* Rb3TlTe4 (space group Immm): r2SCAN shifted to the HSE06 gap+SOC refractive index at long wavelengths 2.73, electronic permittivity 7.43, refractive index at 589 nm 2.72, birefringence at long wavelengths 1.441, birefringence at 589 nm 1.997, onset of direct absorption at 1 per μm 0.67 eV